DFT results

| compound | method | remark | common logarithm of an upper bound to k in s⁻¹ at 300 °C, N2 bath gas at 100 Pa |
|---|---|---|---|
| gas-phase reaction CF2CCHC(CF2)OH → CF2CCHC(CF2)O + H | a collision-limit estimate on r2SCAN-D4//PBE0-D3(BJ) with Lindemann falloff | not checked against measurements | -12.4 |